DFT results

| Formula | Space group | Method | Volume per atom [Å3/atom] |
|---|---|---|---|
| (C6H8O2)(Cl2) | P-1 | r²SCAN+D4 | 11.2 |
| SrYAu2Si2 | P-6m2 | r²SCAN | 22.6 |
| ThV6Sn6 | P6/mmm | r²SCAN+rVV10 | 18.6 |
| La2Y4O9 | C2/m | r²SCAN | 14.8 |
| Ti6Mn7H3 | R32 | r²SCAN | 12.5 |
| HfGa4 | P4/mmm | PBE | 18.0 |
| Ir2MnAl | Cmcm | r²SCAN | 13.7 |
| H2PO2Cl | P1 | r²SCAN+D4 | 14.8 |